Simulation summary

Calculations on Ag4TeSe5 (I4/m) with HSE06 yield a calculated band gap of 0.00 eV. Calculations on RhPd3 (Pm-3m) with r2SCAN yield an electrons per atom (filled shells, Rh 4d) of 8.2, a band centre from the Fermi level (filled shells, Rh 4d) of -2.31 eV, an electrons per atom (filled shells, Pd 4d) of 9.2 and a band centre from the Fermi level (filled shells, Pd 4d) of -2.87 eV. Calculations on Ca3In2Br8 (C2/m) with r²SCAN+rVV10 yield a mean Bader charge (Ca) of 1.56 e, a mean Bader charge (In) of 0.77 e and a mean Bader charge (Br) of -0.78 e. With r2SCAN, we obtain for SrCaO2 (P4/mmm) a hole mass (in the ab plane) of 0.94 m_e and a hole mass (along c) of 4.2 m_e. Calculations on W8Ru (I4/mmm) with r2SCAN yield a unscreened plasma energy of free electrons of 5.71 eV, a least unscreened plasma energy over polarisations of 5.45 eV, a lowest plasmon of 10.48 eV, a sunlight absorbed by an opaque piece of 35 %, a daylight through a 10 nm film of 19 % and a width of hyperbolic range of 0.00 eV. Calculations on Bi2InS4I (C2/m) with r²SCAN+rVV10 yield a nearest neighbours (In–S) of 2.58 Å, a nearest neighbours (Bi–S) of 2.68 Å and a nearest neighbours (Bi–I) of 3.39 Å. With r2SCAN, we obtain for LiZnInCl6 (P-31c) a quadrupole coupling size (Zn) of 0.238 MHz, a highest NQR line (Zn) of 0.071 MHz, a field gradient Vzz (In) of 1.20 ×10²¹ V/m², a field gradient's asymmetry (In) of 0.00, a quadrupole coupling size (In) of 22.3 MHz and a highest NQR line (In) of 3.72 MHz. Calculations on Sr2Au3InGa4 (P-4m2) with r2SCAN yield a mean Bader basin volume (Sr) of 19.2 Å³, a mean Bader basin volume (Au) of 28.0 Å³, a mean Bader basin volume (In) of 23.2 Å³ and a mean Bader basin volume (Ga) of 18.3 Å³.